Cu2SiSTeSe (P21) was studied in PET-MAD-S 1.6 (machine-learned potential), where its bulk modulus B0 equals 67 GPa.

Within PET-OMat-S+D3(BJ) (machine-learned potential), CdSiS3 (R-3) is found to have a bulk modulus B0 of 81 GPa.

Within PBEsol, Ga2ZnAuSr (I-4m2) is found to have a bulk modulus B0 of 68 GPa.

TaLaSrBaO6 (R3) was studied in PBEsol, where its bulk modulus B0 equals 127 GPa.

Within PBEsol, PdPtSi2 (Pmn21) is found to have a bulk modulus B0 of 184 GPa.

Within PBEsol, TiZr2Al (P4/mmm) is found to have a bulk modulus B0 of 108 GPa.

Within Stillinger-Weber (force field), Zn3CdSTe3 (Cm) is found to have a bulk modulus B0 of 65 GPa.

Zn2MgSe3 (Imm2) was studied in PBEsol, where its bulk modulus B0 equals 58 GPa.

Within SevenNet-0 (machine-learned potential), MgCdZn2Te4 (P-42m) is found to have a bulk modulus B0 of 38 GPa.

Within GFN1-xTB (tight binding), Al3In3NP5 (P3m1) is found to have a bulk modulus B0 of 70 GPa.

Within PET-MAD-S 1.6 (machine-learned potential), Ti2MoGa2 (C2/m) is found to have a bulk modulus B0 of 127 GPa.

Within SevenNet-0+D3(BJ) (machine-learned potential), Na2KSbO4 (I-42m) is found to have a bulk modulus B0 of 36 GPa.

Within PBEsol, Ag2BaSe2 (I4/mmm) is found to have a bulk modulus B0 of 57 GPa.

HgCd3S3Se (R3m) was studied in Stillinger-Weber (force field), where its bulk modulus B0 equals 60 GPa.

Ga2InP2As (I-4m2) was studied in PET-MAD-S 1.6 (machine-learned potential), where its bulk modulus B0 equals 67 GPa.

ZrBaAs2O8 (P-3m1) was studied in PBEsol0, where its bulk modulus B0 equals 66 GPa.

PdLa2Si3 (Pmm2) was studied in PBEsol, where its bulk modulus B0 equals 97 GPa.

HfPtSi (F-43m) was studied in PET-OMAD-S (machine-learned potential), where its bulk modulus B0 equals 155 GPa.

Within PBEsol, Cu2Ni4Sn3Sb3 (R32) is found to have a bulk modulus B0 of 118 GPa.

AlScPAs (R3m) was studied in PBEsol, where its bulk modulus B0 equals 68 GPa.

MgBa3O (Pm-3m) was studied in PET-OMAD-S (machine-learned potential), where its bulk modulus B0 equals 28 GPa.

Sn2InAu (P4/mmm) was studied in N12, where its bulk modulus B0 equals 58 GPa.

Al2CuSe4 (I-42m) was studied in PET-OMAD-S (machine-learned potential), where its bulk modulus B0 equals 41 GPa.

Mo2TaSi6 (C222) was studied in PBEsol, where its bulk modulus B0 equals 212 GPa.

ZnNiRuZr (F-43m) was studied in MACE-MPA-0 (machine-learned potential), where its bulk modulus B0 equals 162 GPa.

Within HSE06, Al2YSr (Amm2) (remark: doubtful: it relaxed to a cell whose proportions differ from the given one's by over 8%) is found to have a bulk modulus B0 of 41 GPa.

Within PET-OMat-S (machine-learned potential), SnCoLa2 (R3m) is found to have a bulk modulus B0 of 30 GPa.

Ga3NPAs (P3m1) was studied in PBEsol, where its bulk modulus B0 equals 91 GPa.

Al3CuNiPt (Amm2) was studied in MACE-MPA-0 (machine-learned potential), where its bulk modulus B0 equals 145 GPa.

Within BEEF-vdW, Na2CaCl4 (Cmmm) is found to have a bulk modulus B0 of 18 GPa.

HfSi2GeO8 (Cmm2) was studied in MACE-MPA-0 (machine-learned potential), where its bulk modulus B0 equals 241 GPa.

Within PET-OMat-S (machine-learned potential), Mg5S2SeTe2 (Cm) is found to have a bulk modulus B0 of 43 GPa.